TASK gives InSeS (space group P21/c, monoclinic) an electron effective mass m* of 0.61 m0. hybrid DFT (HSE06) predicts that BiZnMg3CsAs2 (space group Pmm2, orthorhombic) has a calculated density of 4.588 g/cc, a nearest-neighbor distance averaged over all atoms of 2.816 angstrom, a lattice parameter a of 4.460 angstrom, a b-axis length of 4.552 angstrom, a lattice constant c of 11.23 angstrom and an average Bi-site bond length (8 nearest neighbors) of 2.952 angstrom.